First-principles data

PBE+D3(BJ) run on hexagonal gallium(II) telluride, 2D form, 3-layer finished: cleavage energy Ecl = 0.32 J m⁻²
DFT-r2SCAN run on ordered Si0.5Sn0.5 (space group Cm), In(Si) (site 5 of 5), 1 of 15 replaced finished: a-axis lattice constant = 7.420 Å, b-axis lattice constant = 4.288 Å, c = 17.56 Å, ⟨dNN⟩ (dopant site, 4-fold coordination) = 2.752 Å, relative change in volume per atom = 1.639 %
DFT-PBE run on HfZr2TiN4 (space group R3m) finished: density of states within about 0.4 eV of the Fermi energy = 0.350 states/eV per atom
PBE+D3(BJ) run on ordered TaSe0.5S1.5 (space group P3m1) finished: crystallographic density Dx = 7.762 g cm⁻³, mean nearest-neighbor separation = 2.488 Å, a-axis lattice constant = 3.357 Å, c = 11.77 Å, mean separation ⟨d⟩ between selenium and its 3 closest neighbors = 2.589 Å, mean separation ⟨d⟩ between sulfur and its 3 closest neighbors = 2.468 Å
DFT-PBEsol run on chromium diantimonide (010) (space group Pnnm), film 10.1 angstroms in thickness finished: mean nearest-neighbor separation = 2.695 Å, extent of the slab's atomic coordinates along the surface normal = 9.189 Å, minimum interatomic distance = 2.651 Å
DFT-PBEsol run on Fe2TeSO8F2 (space group C2), neutral O(i), 28 atoms per supercell finished: net spin magnetization integrated over the cell = 0.000 Bohr magnetons, max. atomic spin moment ms = 3.696 Bohr magnetons
DFT-HSE06 run on LiSiNO (space group Pca21), Mn(Li), 1 of 8 replaced (remark: doubtful) finished: computed widest DOS gap near the Fermi level EF = 2.820 eV
MEAM (force field) run on zinc-blende aluminum nitride (110), film 4.7 angstroms in thickness finished: surface formation energy = 1.80 J m⁻²
DFT-PBEsol run on RuCuAl4 (101) (space group P4/mmm), film 6.7 angstroms in thickness finished: surface formation energy = 1.39 J m⁻²
DFT-PBEsol run on B2 CoFe (space group Pm-3m), (110) surface, 6.0 Å film finished: magnetic moment = 2.26 μB/atom
SevenNet-0 (machine-learned potential) run on ordered Ta0.25Nb0.75N (space group Imm2) finished: formation energy per atom = -1.03 eV atom⁻¹
DFT (LDA) run on Cs2Ag2TiTe4 (space group P42/mcm) (remark: doubtful: it includes the strain energy of another functional's geometry) finished: formation energy per atom = -0.70 eV atom⁻¹
MS2 run on ZrMoS4 (space group P-6m2) finished: density of states within about 0.4 eV of the Fermi energy = 0.165 states/eV per atom
DFT-PBEsol run on hcp metallic lead (10-10) (space group P63/mmc), film 14.9 angstroms in thickness finished: mean nearest-neighbor separation = 3.343 Å, extent of the slab's atomic coordinates along the surface normal = 12.40 Å, minimum interatomic distance = 3.270 Å
GFN1-xTB (tight binding) run on GeSi2C3 (space group Cm), neutral Vac(Si) (site 3 of 4), 36 atoms per supercell finished: density of states within about 0.4 eV of the Fermi energy = 0.300 states/eV per atom
DFT-PBEsol run on InCu3O2 (space group R-3m) finished: a-axis lattice constant = 5.705 Å, c = 9.745 Å, crystallographic density Dx = 6.120 g cm⁻³, mean nearest-neighbor separation = 1.936 Å, minimum interatomic distance = 1.836 Å